Simulation summary

Task: estimate the a fit to the RPA's screening (on r2SCAN's bands) result for As$_3$Ca$_3$Ga (space group Pnma).
Answer: screening parameter 1.20 Å⁻¹

Task: estimate the a fit to the RPA's screening (on r2SCAN's bands) result for ZrAuIn (space group F-43m).
Answer: screening parameter 1.33 Å⁻¹

Task: estimate the a fit to the RPA's screening (on r2SCAN's bands) result for Ba$_2$La$_2$Se$_5$ (space group Cmcm).
Answer: screening parameter 1.19 Å⁻¹

Q: What does a fit to the RPA's screening (on r2SCAN's bands) give for GeO$_4$PbSr (space group P2$_1$2$_1$2$_1$)?
A: The screening parameter is 1.33 Å⁻¹.

Q: What does a fit to the RPA's screening (on r2SCAN's bands) give for Rb2Ga2B2P4O16(OH)2 (space group P1)?
A: The screening parameter is 1.43 Å⁻¹.

Q: What does a fit to the RPA's screening (on r2SCAN's bands) give for Al$_2$GeMgN$_4$ (space group I-42m)?
A: The screening parameter is 1.39 Å⁻¹.

Q: What does a fit to the RPA's screening (on r2SCAN's bands) give for grumiplucite (Bi$_2$HgS$_4$)?
A: The screening parameter is 1.23 Å⁻¹.

Task: estimate the a fit to the RPA's screening (on r2SCAN's bands) result for Sc3BO6 (space group Cmc21).
Answer: screening parameter 1.48 Å⁻¹

Q: What does a fit to the RPA's screening (on r2SCAN's bands) give for PbSe (space group Cmcm)?
A: The screening parameter is 1.19 Å⁻¹.

Q: What does a fit to the RPA's screening (on r2SCAN's bands) give for Al$_8$In$_8$O$_{32}$SnZn$_7$ (space group Fmm2)?
A: The screening parameter is 1.37 Å⁻¹.

Q: What does a fit to the RPA's screening (on r2SCAN's bands) give for ordered Ge$_{0.125}$Si$_{0.875}$ (space group P-43m)?
A: The screening parameter is 1.22 Å⁻¹.

Task: estimate the a fit to the RPA's screening (on r2SCAN's bands) result for AsCd$_2$P$_3$Si$_2$ (space group C2).
Answer: screening parameter 1.23 Å⁻¹

Task: estimate the a fit to the RPA's screening (on r2SCAN's bands) result for Sb$_3$Se$_6$Y (space group P2$_1$/m).
Answer: screening parameter 1.19 Å⁻¹

Q: What does a fit to the RPA's screening (on r2SCAN's bands) give for chalcopyrite AlCuS$_2$ (space group I-42d)?
A: The screening parameter is 1.29 Å⁻¹.

Q: What does a fit to the RPA's screening (on r2SCAN's bands) give for Ge$_3$Mg$_2$O$_8$ (space group P4$_3$32)?
A: The screening parameter is 1.41 Å⁻¹.

Q: What does a fit to the RPA's screening (on r2SCAN's bands) give for Bi$_3$O$_7$Ta (space group C222$_1$)?
A: The screening parameter is 1.32 Å⁻¹.

Task: estimate the a fit to the RPA's screening (on r2SCAN's bands) result for SbScSe$_3$ (space group Pnma).
Answer: screening parameter 1.21 Å⁻¹

Q: What does a fit to the RPA's screening (on r2SCAN's bands) give for Br$_{48}$Er$_7$GaNa$_{24}$ (space group P-1)?
A: The screening parameter is 1.18 Å⁻¹.

Task: estimate the a fit to the RPA's screening (on r2SCAN's bands) result for BaO$_9$Si$_4$ (space group P-6c2).
Answer: screening parameter 1.42 Å⁻¹

Task: estimate the a fit to the RPA's screening (on r2SCAN's bands) result for Cd2TiO4 (space group Fd-3m).
Answer: screening parameter 1.41 Å⁻¹

Task: estimate the a fit to the RPA's screening (on r2SCAN's bands) result for Cd$_2$CuGaSe$_4$ (space group I-42m).
Answer: screening parameter 1.19 Å⁻¹

Task: estimate the a fit to the RPA's screening (on r2SCAN's bands) result for CaGa4O7 (space group C2/c).
Answer: screening parameter 1.36 Å⁻¹

Task: estimate the a fit to the RPA's screening (on r2SCAN's bands) result for chalcopyrite BeSnAs2 (space group I-42d).
Answer: screening parameter 1.21 Å⁻¹

Q: What does a fit to the RPA's screening (on r2SCAN's bands) give for chalcopyrite AgGaS$_2$ (space group I-42d)?
A: The screening parameter is 1.26 Å⁻¹.